Computed values

Formula; Space group; Case; Theory; Bond length C-W (at the defect) [Å]; Net spin moment [μB]
hafnium zirconate; #7; C dopant on an O site neighboring a W dopant on a Hf site, orthorhombic (polar), (001) planes occupied alternately by Hf and Zr, defect charge -1, O site with CN = 3, C1 local symmetry; r²SCAN; 1.799; 1